Computed values

compound & theory & remark & result \\
\hline
oxygen on -2.5%-strained W_ML/Nb(110) & PET-MAD (a learned potential) & - & ΔE_ads(O, θ = 1/4 ML) -5.28 eV; incremental adsorption energy of O from 1/4 to 1/2 ML coverage -5.07 eV; E_ads(O) from 1/2 to 1 ML -4.37 eV; O–surface stretching frequency at 1/4 ML 486 1/cm \\
atomic oxygen on the Pb–Pb–Tl(0001) surface strained by +4% & the mean of r2SCAN and BEEF-vdW & the structure didn't stay intact & ΔE_ads(O, θ = 1/4 ML) -1.50 eV; incremental adsorption energy of O from 1/4 to 1/2 ML coverage -1.69 eV; E_ads(O) from 1/2 to 1 ML -1.74 eV; work function shift at 1/4 ML coverage 0.13 eV; layer inversion energy for the two outermost layers under adsorbed oxygen 0.00 eV atom⁻¹ \\
O/Mo(110) adsorption system & HSE06 (VASP, free layers: 2, layers: 4) & - & ΔE_ads(O, θ = 1/4 ML) -4.46 eV; incremental adsorption energy of O from 1/4 to 1/2 ML coverage -4.01 eV; E_ads(O) from 1/2 to 1 ML -3.40 eV; work function shift at 1/4 ML coverage -0.09 eV \\
O_ads on Pt/Au(111) capped with one monolayer of Re (strain = +2.9%) & the mean of r2SCAN and BEEF-vdW & - & ΔE_ads(O, θ = 1/4 ML) -4.29 eV; incremental adsorption energy of O from 1/4 to 1/2 ML coverage -2.67 eV; E_ads(O) from 1/2 to 1 ML -2.83 eV; O–surface stretching frequency at 1/4 ML 369 1/cm; layer inversion energy for the two outermost layers under adsorbed oxygen 1.0 eV atom⁻¹ \\
atomic oxygen on a -4.5% strained Fe(110) surface & r2SCAN (VASP) & - & ΔE_ads(O, θ = 1/4 ML) -3.57 eV; incremental adsorption energy of O from 1/4 to 1/2 ML coverage -1.91 eV; E_ads(O) from 1/2 to 1 ML -1.09 eV; work function shift at 1/4 ML coverage 0.14 eV; O–surface stretching frequency at 1/4 ML 502 1/cm \\
O/Al(1 ML)/Pt/Al(111) system subjected to +7% strain & PET-MAD (a learned potential) & - & ΔE_ads(O, θ = 1/4 ML) -5.52 eV; incremental adsorption energy of O from 1/4 to 1/2 ML coverage -5.89 eV; E_ads(O) from 1/2 to 1 ML -6.92 eV; O–surface stretching frequency at 1/4 ML 341 1/cm \\
O/Ru(1 ML)/Rh/Ru(0001) system subjected to +2% strain & RPA (VASP) & - & ΔE_ads(O, θ = 1/4 ML) -2.99 eV; incremental adsorption energy of O from 1/4 to 1/2 ML coverage -2.51 eV; E_ads(O) from 1/2 to 1 ML -2.04 eV \\
atomic oxygen on a +5% strained Ag(111) surface & BEEF-vdW (VASP, free layers: 2, k points: 12, layers: 6) & - & ΔE_ads(O, θ = 1/4 ML) -0.538 eV; work function shift at 1/4 ML coverage 1.19 eV \\